Within r2SCAN+rVV10, the Hf3MgN4 (100) surface (I4/mmm, #139) is found to have an E_vac − EF of 1.99 eV.
the LaSr5O6 (131) surface (C2/m, #12) was studied in r2SCAN, where its E_vac − EF equals 3.00 eV.
the Co2PrAs2 (001) surface (I4/mmm, #139) was studied in r2SCAN, where its E_vac − EF equals 2.21 eV.
the Bi2Fe (100) surface (I4/mcm, #140) was studied in r2SCAN, where its E_vac − EF equals 4.25 eV.
Within r2SCAN, the ZnNb4Si (201) surface (P4/mcc, #124) is found to have an E_vac − EF of 3.94 eV.
the AlV (100) surface (Cmmm, #65) was studied in r2SCAN, where its E_vac − EF equals 3.98 eV.
Within r2SCAN, the Pt4YCa3 (103) surface (I4/mmm, #139) is found to have an E_vac − EF of 2.91 eV.
Within r2SCAN, the Mn2LaP2 (001) surface (I4/mmm, #139) is found to have an E_vac − EF of 2.36 eV.
Within r2SCAN, the Fe3Mn2 (20-1) surface (C2/c, #15) is found to have an E_vac − EF of 4.48 eV.
The (011) surface of Lu2Ni2Al (Immm) (no spin) was studied in r2SCAN, where its E_vac − EF equals 3.19 eV.
Within r2SCAN, the In3Rh4Sc (116) surface (I4/mmm, #139) is found to have an E_vac − EF of 4.29 eV.
Within r2SCAN, the Au7La3Ge4 (100) surface (C2/m, #12) is found to have an E_vac − EF of 3.40 eV.
The (30-31) surface of AcIr3Ga2 (P6/mmm) was studied in r2SCAN, where its E_vac − EF equals 3.98 eV.
the Al2Fe3V (10-12) surface (P-3m1, #164) was studied in r2SCAN, where its E_vac − EF equals 4.74 eV.
The (10-11) surface of Fe8Ga (R-3) was studied in r2SCAN, where its E_vac − EF equals 4.30 eV.
Within RPBE, the (21-30) surface of δ-AuSn (P63/mmc) is found to have an E_vac − EF of 4.17 eV.
Within r2SCAN, the PdHf3N (130) surface (Cmcm, #63) is found to have an E_vac − EF of 3.92 eV.
the CoFe4 (312) surface (I4/m, #87) was studied in r2SCAN, where its E_vac − EF equals 4.13 eV.
the ThGeSe (001) surface (I4/mmm, #139) was studied in r2SCAN, where its E_vac − EF equals 4.42 eV.
Within r2SCAN+rVV10, the Zr5S2 (110) surface (C2/c, #15) is found to have an E_vac − EF of 3.11 eV.
Within PBEsol, the (116) surface of Ti4Ga2AlGe5 (I-4m2) is found to have an E_vac − EF of 4.33 eV.
the Ni3Hf2Si (21-30) surface (P63/mmc, #194) (spin-paired calculation) was studied in r2SCAN, where its E_vac − EF equals 4.09 eV.
Within r2SCAN, the (102) surface of Tb3NiSi2 (Pnma) is found to have an E_vac − EF of 2.98 eV.
the CuZr4Ge (201) surface (P4/mcc, #124) was studied in r2SCAN, where its E_vac − EF equals 3.54 eV.
the Al2Mo (10-10) surface (P6222, #180) was studied in r2SCAN, where its E_vac − EF equals 4.01 eV.
Within r2SCAN, the Co3Ca2O8 (110) surface (C2/m, #12) (spin-paired calculation) is found to have an E_vac − EF of 4.82 eV.
the ScBiS2 (111) surface (C2/c, #15) was studied in r2SCAN+rVV10, where its E_vac − EF equals 4.43 eV.
the Al2Mg15Ba2 (110) surface (C2/m, #12) was studied in r2SCAN+rVV10, where its E_vac − EF equals 3.38 eV.
the GaRhY (201) surface (Pnma, #62) was studied in r2SCAN, where its E_vac − EF equals 3.57 eV.
Within r2SCAN, the SnWTa2 (212) surface (P42/mmc, #131) is found to have an E_vac − EF of 4.15 eV.
The (11-20) surface of Ti5CuBi3 (P63/mcm) was studied in r2SCAN+rVV10, where its E_vac − EF equals 4.07 eV.
Within r2SCAN+rVV10, the Os2ZrHf (331) surface (Fm-3m, #225) is found to have an E_vac − EF of 4.02 eV.